r²SCAN+rVV10 gives a shorted parallel-plate capacitor made of (0001)-oriented WZ Al0.67Sc0.33N and (111)-oriented, tantalum-terminated TaN electrodes (ordered-alloy slab of 8 cation planes, minority cations forming zigzag chains, NaCl-structure TaN strained to fit the slab, abrupt single-domain approximation, interface where the polarization points into the slab) (remark: not checked against measurements; the electrode is strained by up to 5.4%) an areal density of Sc(film)–Ta(electrode) contacts of 10.9 per nm², a length of the shortest contact between scandium in the film and tantalum in the electrode of 3.06 Å and an avg. contact length, film Sc to electrode Ta of 3.12 Å.